[DFT (LDA)] Mg2Ga in Pnma (remark: doubtful: it includes the strain energy of another functional's geometry): energy difference ΔE with respect to the P-62c phase = 5.22 meV per atom